DFT results

crystal  case  theory  remark  result
rearranged form of fluorinated α-Al2O3(1-102), with terminal F and bridging F, after adsorbing 3.3 HF per nm²  removal of one surface atom as H2O(g), surface unit cell of 1.22 nm²  HSE06//r2SCAN+rVV10  not checked against measurements; a rebuilt layer, which a real surface needn't reach; an upper bound  removal energy (at the easiest site found, with any ligands taken from the surface) 2.64 eV
InGaZnO$_4$ in the R3m structure with 6.25% I occupancy of the O positions (dopant density 3.1×10²¹ cm⁻³)  Ga, Zn in separate layers, ordered array of neutral dopants, site adjacent to 1 Ga and 3 Zn atoms, undoped-host r2SCAN cell, SOC off  TASK on r2SCAN geometries  not checked against measurements; the structure may be peculiar to so small a cell; its carriers are neither clearly free nor bound; the conduction band edge is ill-defined  shift on doping of the lowest level into which the conduction band edge splits -0.477 eV; spectral weight of the lowest level into which the conduction band edge splits 74 %; shift on doping of the second-lowest level into which the conduction band edge splits 1.894 eV; spectral weight of the second-lowest level into which the conduction band edge splits 14 %
GaN(10$\bar{1}$0)-supported Nb_5 cluster (bare support)  no reaction with the surface  r2SCAN+rVV10  this method missed its lab check; a larger cell may hold a lower, longer shape; the program warned about an electronic state  energy of the heaped or upright form less the flat-lying form 0.92 eV
AlN(10$\bar{1}$0) (clean surface)  surface N atom (bonded to 3 Al, and to Cl of the adsorbate; level with the adsorbate-free surface's top heavy atom) beside reacted Cl2 (split into Cl (on Al) and Cl (on N)), 1.08 nm⁻² coverage  PBEsol ΔSCF on r2SCAN+rVV10 geometries  its lab check passed, but had no case like this; other products may be lower; less sure, as electrons probably drifted into a level that the hole pulls down  core-level N 1s binding energy (from the vacuum level of the adsorbate-free surface, calibrated to one measured line) 403.52 eV; core-level N 1s binding-energy shift (relative to the substrate's own line) 2.16 eV
AlInTe$_3$ monolayer, α-In$_2$Se$_3$ structure, tellurium-aluminum-tellurium-indium-tellurium from the bottom  reversed state with the fourfold cation uppermost, in-plane lattice held at the polar value, polar state having the fourfold cation beneath  HSE06 on r2SCAN+rVV10 geometries  not checked against measurements  valence band maximum relative to the vacuum above (at 0.36 of the way from Γ to M) -5.043 eV; conduction band minimum relative to the vacuum above (at 0.95 of the way from Γ to M) -3.424 eV
clean rutile TiO$_2$(110)  ordered monolayer of the phosphonic acid C12H24F3O3P (R-PO(OH)2 → RPO3H* + H*, R = 12,12,12-trifluorododecyl, H* on a surface anion)  BEEF-vdW on rev-vdW-DF2 geometries  this kind of calculation missed its lab check; sensitive to the slab's thickness; at one density or more, not every molecule is bonded to the surface; at one density or more, protons moved, so the layer isn't quite the equation's product  packing density with the lowest energy per molecule (out of 2.61, 3.49 and 3.92) 2.61 molecules/nm²
reaction RuCp2(g) + 8/3 HCHO(g) → Ru(s) + 5 C2H2(g) + 8/3 CO(g) + 8/3 H2(g)  -  rev-vdW-DF2  this method missed its lab check, putting depositions too far uphill  electronic reaction energy 11.68 eV; reaction free energy with each gas at 1 bar (200 °C) 5.81 eV; reaction free energy with each gas at 1 bar (300 °C) 4.77 eV; reaction free energy with each gas at 1 bar (400 °C) 3.72 eV
clean Si0.5Ge0.5(001)-2×1, strained to the lattice of Si (−2.0%)  reaction S (adatom) + Si (top layer) → S (top layer) + Si (adatom) (an adatom's exchange into the top layer), 2.36 nm² cell  HSE06-D3(BJ)//r2SCAN+rVV10  not checked against measurements; one random arrangement of the alloy  reaction energy 0.55 eV